Calculated properties

With HSE06, we obtain for Ag on Zn's site next to Si on Zn's site in wurtzite ZnO [P63mc] (charge +2, spin 1/2, about C1 symmetry, nucleus: O with 3 Zn at 1.95 to 1.98 Å and 1 Ag at 2.06 Å, 2.06 Å from the atom with the most spin) a p contribution to the site's PAW-sphere spin magnetisation of 0.132 electrons. With optB88-vdW//rev-vdW-DF2, we obtain for the reaction SiH3N(CH3)2* → N(CH3)2* + SiH3* on Si-terminated tetragonal MoSi2(112) precovered with 16.9 Si per nm² (1.24 nm² cell) (remark: the same calculation in rev-vdW-DF2 missed its lab check on clean surfaces' barriers; the surface itself rearranges; the layer has a lower arrangement that the search missed; the layer rearranges into a lower form than its reference) an energy barrier for the surface reaction from the adsorbed initial state of 0.48 eV. With r2SCAN+rVV10//rev-vdW-DF2, we obtain for CF2O* → CFO* + F* on Pt(111) (remark: the same calculation in rev-vdW-DF2 missed its lab check) an energy barrier for the surface reaction from the adsorbed initial state of 0.11 eV and an E_TS − E(gas-phase reactant) of -0.20 eV. Calculations on an O atom (bonded to 3 Zn at 1.88 to 1.90 Å) in gallium zinc oxide (amorphous, 1 Ga per 5 Zn) (defect-free, quenched sample 5) with r2SCAN with semicore states (remark: such values missed their lab check; a learned potential made the glass) yield a ¹⁷O quadrupole coupling C_Q (eQV_zz/h) of 3.80 MHz. Calculations on one impact of a neutral 50 eV Ar atom on Si(111) carrying a monolayer of CH3, one on every top Si (incident along the normal, aimed at a point 0.1 Å from the highest Si atom, on a line that passes 0.96 Å from H 2.3 Å above the top and 0.99 Å from H 2.3 Å above the top, slab at 0 K) with RPBE on r2SCAN geometries (remark: not checked against measurements; a longer run might end differently; one trajectory, not a mean) yield a permanent energy change from the Ar impact (relaxed slab with the Ar and any ejected species at rest, vs. untouched slab and free projectile) of 11.63 eV. With B3LYP-D4/C-PCM, we obtain for the second intermediate in the aqueous cleavage of the Si-O bond of SiF3-OGa(OH)2(H2O) (a cluster model of a silicate of Ga) by F⁻ (3 further explicit waters, etchant at 1 mol/L, associative path; at this point: adduct) a Si–O(leaving group) distance of 1.689 Å. With optB88-vdW//rev-vdW-DF2, we obtain for AlH2(N(CH3)3)(a) → AlH2(a) + N(CH3)3(a) on mixed Al/Ru-terminated RuAl (110) (remark: the same calculation in rev-vdW-DF2 missed its lab check) an energy barrier for the surface reaction from the adsorbed initial state of 1.56 eV. Calculations on the etch step (*N)2(*NH)Si(SH) + HF(g) → (*N)2SiF(SH) + *NH2 (HF breaking the Si-N back bond (to *NH)) on β-Si3N4(0001) with 6.0 NH2 and 6.0 NH per nm² (1.50 nm² cell) with r2SCAN+rVV10 (remark: not checked against measurements; the path runs on past a lower adduct) yield an E(product) − E(separated reactants) of 1.31 eV. Calculations on an O atom (neighbours Ga at 1.99 Å (which has 5 O), Zn at 2.03 Å (4 O), Zn at 2.03 Å (4 O), In at 2.22 Å (5 O); 2.44 Å from the defect) at an O vacancy holding one H (charge +1; as H on metal; the missing O was bonded to 3 In and 1 Zn; nearest metals In at 2.0 Å, In at 2.1 Å, Zn at 2.5 Å, In at 2.6 Å and Zn at 3.2 Å) in amorphous mixed oxide of indium, gallium and zinc in the atomic proportions 2:1:3 with HSE06 ΔSCF on r2SCAN geometries (remark: not checked against measurements; a learned potential made the glass; without the cell's charged background, about 0.2 eV higher per unit of positive charge) yield an oxygen 1s core-level binding energy minus its mean value in the film without defects of 0.02 eV. Calculations on the scission by aqueous H2PO4⁻ of the Ti–N bond in a Ti(OH)3-NHTi(OH)3 cluster modeling the oxidized surface of titanium nitride (3 further explicit waters, etchant at 1 mol/L, an alternative to the lowest path found, a path on which the metal first binds the new group) with ωB97M-V/SMD//B3LYP-D4 (remark: this method missed its lab check; the metal has fewer neighbors than in many solids, so may react far more easily than its film; the metal may hold too few waters; ωB97M-V's barriers on metals are below measured ones; forms with a further bridge, which can be much lower, were left out) yield an activation free energy at 25 °C (largest rise from the reactants or any earlier minimum) of 49.4 kJ/mol. With harmonic transition-state theory on RPBE//rev-vdW-DF2, we obtain for splitting of chemisorbed MoO(OH)Br2 into adsorbed MoO2Br2 and a hydrogen adatom on Si-terminated Mo5Si3(110) (remark: the barrier may be too low, as DFT didn't follow the whole path) a log10 of the rate constant of the forward reaction in s⁻¹ at 200 °C of 0.2, a log10 of the rate constant of the forward reaction in s⁻¹ at 300 °C of 2.4, a log10 of the rate constant of the forward reaction in s⁻¹ at 400 °C of 4.0 and a log10(k_rev/s⁻¹) at 300 °C, per site at unit coverages of 5.4. With binary-encounter-Bethe (BEB) theory on G0W0 levels//ωB97X-D3(BJ), we obtain for gaseous ZnCl(NEtMe) (name: chloro(ethylmethylamido)zinc) (remark: not checked against measurements) a total EI cross section (10 eV) of 0.285 Å², a total EI cross section (12 eV) of 0.739 Å², a total EI cross section (15 eV) of 2.50 Å², a total EI cross section (20 eV) of 6.17 Å², a total EI cross section (30 eV) of 11.6 Å² and a total EI cross section (50 eV) of 16.2 Å². Calculations on Al0.67Sc0.33N:Ca,Ti (2.08 and 2.08 cat%, respectively), layered hexagonal structure with the layers fixed flat (stress-free, one quasi-random Al30Sc16TiCaN48 cell) with r2SCAN+rVV10 yield a V per cation of 22.11 Å³ and a c/a ratio of 1.245. With PBEsol on r2SCAN geometries, we obtain for gold in place of an zirconium atom in amorphous ZrB2 (mean over sites) (remark: not checked against measurements; a learned potential made the glass; some hops end in hardly any well; some hops differ from the host atom's; only 2 sites gave a value; sites were chosen for an easy hop of the host's atom) an E_a(vacancy hop) − E_a(Zr self-hop), from barrier difference minus vacancy binding of -0.69 eV. Calculations on SiI3OC(CH3)(CHC(CH3)(O)) adsorbed on Ni/Si-terminated NiSi(010) (axes b < a < c) with detailed balance with unit sticking on rev-vdW-DF2 (remark: this method missed its lab check on binding energies; a lower, chelated state may have been missed) yield a log10 of the desorption rate constant in s⁻¹ at 200 °C of -9.4, a log10 of the desorption rate constant in s⁻¹ at 300 °C of -4.2 and a log10 of the desorption rate constant in s⁻¹ at 400 °C of -0.5. With HSE06//r2SCAN+rVV10, we obtain for the removal of one surface atom as GeO(g) on dimerized Ge(100)-(2×1) surface with one H per dimer atom, after 0.8 O/nm² are adsorbed (1.28 nm² cell) (remark: not checked against measurements; an upper bound) a removal energy at the easiest site found, with any ligands taken from the surface of 3.70 eV. With r2SCAN with half a core hole, we obtain for an O atom (neighbours Ga at 1.86 Å (which has 4 O), Ga at 1.87 Å (4 O), In at 2.29 Å (5 O)) in indium gallium oxide (amorphous, 1 In per 2 Ga) (defect-free, quenched sample 5, 1 eV broadening, energy scale calibrated to ZnO's measured peak) (remark: not checked against measurements; a learned potential made the glass) a cross section at the 1st of 3 maxima in the O K-edge NEXAFS spectrum of 1.04 Mb, an oxygen K-edge photoabsorption cross section at peak 2 of 3 of 0.84 Mb and an O K-edge XAS peak height (absolute cross section, 3rd of 3 peaks) of 0.88 Mb. With r2SCAN, we obtain for rutile GeO2 (P42/mnm) doped with Ta on 2.08% of the Ge sites (7.5×10²⁰ cm⁻³) (periodic array of neutral dopants, at the undoped r2SCAN lattice, no spin-orbit coupling) (remark: not checked against measurements; dopant states pin the Fermi level, so the carrier count is an estimate) a band centre of the lowest spin-minority Ta d band within the conduction band, measured from the valence band maximum of 4.53 eV, a low-energy edge of the first minority-spin tantalum d level in the conduction band, referenced to the valence band top of 4.29 eV, a top of the lowest tantalum d level, minority spin, in the conduction band, above the valence band edge of 4.72 eV, an occupation of the lowest minority-spin Ta d level in the conduction band of 0.0 % and a Ta character of the lowest minority spin Ta d-derived conduction-band level of 53 %. With HSE06 on r2SCAN geometries, we obtain for a Ga atom (neighbours O at 1.81, 1.83, 1.86 and 1.94 Å; nearest metal Zn at 3.17 Å; 5.26 Å from the defect) at an O vacancy holding one H (charge 0; as H on metal; the missing O was bonded to 1 Ga and 3 Zn; nearest metals Zn at 1.8 Å, Zn at 2.0 Å, Ga at 2.2 Å, Zn at 2.5 Å and Zn at 3.2 Å) in amorphous mixed oxide of indium, gallium and zinc in the atomic proportions 1:3:6 (remark: not checked against measurements; a learned potential made the glass; this method's Ga and In couplings were 30 to 70% too small in two measured radicals; the isotropic part lacks core polarization; this form is never the stable one in HSE06) an isotropic component of the ⁶⁹Ga hyperfine coupling tensor of 140 MHz, a smallest-magnitude principal component of the ⁶⁹Ga HFC tensor of 132 MHz, a principal value of A(⁶⁹Ga) with the second-largest magnitude of 132 MHz and a principal value of A(⁶⁹Ga) with the largest magnitude of 155 MHz. Calculations on AlHI* → AlH* + I*, Al/Cu-terminated θ-CuAl2(101) with harmonic transition-state theory on rev-vdW-DF2 (remark: this method missed its lab check on barriers) yield a log10 of the rate constant of the forward reaction in s⁻¹ at 200 °C of 10.2, a log10 of the rate constant of the forward reaction in s⁻¹ at 300 °C of 10.5, a log10 of the rate constant of the forward reaction in s⁻¹ at 400 °C of 10.7 and a log10(k_rev/s⁻¹) at 300 °C, per site at unit coverages of 9.2. Calculations on a Si atom (bonded to 1 B at 2.08 Å and 3 Si at 2.32 to 2.37 Å; bonded to the added B; 1.9 Å into the Si from the interface) at a Si dangling bond (backed by two Si and one O) with B in place of the Si (charge 0; 0.9 Å into the Si from the interface) in a stack of Si(001)–HfO2 interface with HSE06 (remark: one small model of the interface) yield a q_IAO(Si) in the ground state of -0.01 e. Calculations on gaseous Pt(CH3O)2(CH3)Cp with ωB97X-D3(BJ) yield a permanent electric dipole moment (μ) of 4.81 D. Calculations on the first intermediate in the aqueous cleavage of the Si-N bond of Si(SiH3)2(NH2)-NHSiH3 (a cluster model of silicon-rich nitride) by F⁻ (3 further explicit waters, etchant at 1 mol/L, associative path; at this point: adduct) with B3LYP-D4/C-PCM yield a Si–N(leaving group) distance of 1.778 Å, a new Si–F bond length of 1.831 Å and a ∠(new ligand–central atom–leaving group) of 86 °. With PBE0-D3(BJ)/SMD//B3LYP-D4 with no outer waters, we obtain for the aqueous conversion of [VO(C6H5O7)(OH)(H2O)]⁻ (distorted octahedral, singlet, ligand bound by 1 alcohol O and 2 carboxyl O, protonated at carboxyl O) to [VO(C6H6O7)(OH)2]⁻ (trigonal bipyramidal, singlet, ligand bound by 1 alcohol O and 1 carboxyl O, protonated at carboxyl O ×2) (balanced by liquid water; ligand, in any protonation state: citrate) (remark: not checked against measurements) a change in standard Gibbs free energy at 25 °C of 1.4 kJ/mol. With HSE06 ΔSCF on r2SCAN geometries, we obtain for an O atom (neighbours In at 2.04 Å (which has 5 O), In at 2.08 Å (6 O), In at 2.10 Å (4 O); 2.67 Å from the defect) at an O vacancy holding one H (charge -1; as H on metal; the missing O was bonded to 2 In and 2 Zn; nearest metals Zn at 1.7 Å, In at 1.9 Å, Zn at 2.2 Å, In at 2.4 Å and Zn at 3.3 Å) in amorphous mixed oxide of indium, gallium and zinc in the atomic proportions 3:1:1 (remark: not checked against measurements; a learned potential made the glass; it may ionize in a larger cell; metals trap two of the electrons, and in HSE06 such forms are almost never as stable as charge +1; without the cell's charged background, about 0.2 eV higher per unit of positive charge) an oxygen 1s core-level binding energy minus its mean value in the film without defects of -0.57 eV. With RPBE, we obtain for W5Si3 [I4/mcm] (W5Si3-type structure, in shear on (110) along [1-11], other stresses relaxed) (remark: not checked against measurements) a shear strain (engineering) at peak stress of 21.9 %. With PBEsol ΔSCF on HSE06 geometries, we obtain for an O atom (bonded to 1 Si at 1.62 Å, 1 Hf at 2.07 Å and 1 Zr at 2.45 Å; 3.1 Å from the defect's centre; 0.1 Å into the orthorhombic Hf0.5Zr0.5O2 from the interface) at an O vacancy with added F (charge -1; 0.7 Å into the orthorhombic Hf0.5Zr0.5O2 from the interface) in a stack of o-Hf0.5Zr0.5O2(100) on a-SiO2 (remark: atoms' shifts narrowly missed their lab check; one small model of the interface; the alloy is an ordered stand-in) a change in the same atom's O 1s binding energy on introducing the defect of -0.41 eV, an O 1s ΔBE, initial-state part (with defect minus without, same atom) of -0.33 eV and a final-state term of ΔE_B(O 1s) relative to the same atom in the defect-free model of -0.08 eV. With r2SCAN, we obtain for an O-vacancy defect near the SiO2/Si0.25Ge0.75(001) interface, Si0.25Ge0.75 strain-free (0.0 Å into the amorphous SiO2 from interface 1, at a site bonded to 2 Si) (remark: one site in one model; one charge is only metastable; the same calculation in HSE06 missed its lab check) an E_t − E_v (0/-1), Si0.25Ge0.75 of 3.03 eV, an E_t − E_v (0/-2), Si0.25Ge0.75 of 1.94 eV and an E_t − E_v (-1/-2), Si0.25Ge0.75 of 0.86 eV. Calculations on a C atom (in C2H4; bonded to 2 H and C, and to 2 W of the surface) of the adsorbed product of the step Et* → CH2=CH2* + H* (earlier: Et is adsorbed alone) on bare W(110) slab (coverage 0.88 per nm²) with r2SCAN ΔSCF on r2SCAN+rVV10 geometries (remark: its lab check passed, but had no case like this; the product may have lower forms) yield a C 1s BE (vs. E_F, one-point calibration to experiment) of 284.13 eV. Calculations on an O vacancy near the interface of SiO2 on the polar faces of 4H-SiC (3.1 Å into the amorphous SiO2 from interface 1, the Si face, (0001), of 4H-SiC against SiO2, total charge 0, reaction: Si-Si + a free H atom → Si• + H-Si, or a bridge of H) with HISS (remark: one path at one site in one model; not checked against measurements) yield an activation energy for the reverse reaction, E_a,r of 2.38 eV. With r2SCAN, we obtain for an O atom (bonded to 1 Ga and 2 Zn; 3.84 Å from the defect) at an O vacancy (charge 0; the missing O was bonded to 4 Zn; nearest metals Zn at 1.7 Å, Zn at 1.8 Å, Zn at 2.0 Å, Zn at 3.1 Å and Zn at 3.3 Å) in gallium zinc oxide (amorphous, 1 Ga per 2 Zn) (remark: such values missed their lab check; a learned potential made the glass) a ¹⁷O quadrupole coupling C_Q (eQV_zz/h) of 4.78 MHz and an asymmetry parameter η of the electric field gradient tensor of 0.41. Calculations on an O atom (bonded to 2 Ga and 1 Zn; to 1 In, 2 Ga and 1 Zn without the defect; 2.84 Å from the defect) at interstitial H (charge +1; as a hydroxyl; nearest metals Ga at 2.5 Å, Zn at 2.5 Å, Zn at 2.6 Å, In at 2.8 Å and Ga at 3.0 Å) in amorphous mixed oxide of indium, gallium and zinc in the atomic proportions 1:2:1 with HSE06 on r2SCAN geometries (remark: such values missed their lab check; a learned potential made the glass) yield a ¹⁷O quadrupole coupling C_Q (eQV_zz/h) of 4.19 MHz.